Calculated properties

HSE06 ΔSCF on r2SCAN geometries gives an O atom (neighbours Zn at 1.98 Å (which has 6 O), Zn at 2.00 Å (4 O), In at 2.17 Å (5 O), In at 2.18 Å (6 O)) in amorphous InGaZnO4 (cooled at 270 K/ps) (defect-free, quenched sample 7) (remark: not checked against measurements; a learned potential made the glass) an O 1s chemical shift in binding energy, referenced to the average of all O sites in the defect-free film of -0.01 eV.
PBEsol ΔSCF on r2SCAN+rVV10 geometries gives an O atom (in C6H20HfN3O3Sn; bonded to Hf and Sn; accepting an H bond from O) of the adsorbed product of the step Sn-O-H* + Hf(NMe2)4 → Sn-O-Hf(NMe2)3* + HNMe2 (earlier: SnCl4 binds at O-H and loses Cl as HCl, then H2O replaces the grafted group's Cl with OH, releasing HCl (three times)) on α-cristobalite SiO₂(101) surface with 4.9 single silanol groups per nm² (coverage 0.61 per nm²) (remark: not checked against measurements; the product may have lower forms) an O 1s chemical shift referenced to the oxygen atom bonded to 2 H in the free H₂O molecule of -3.91 eV.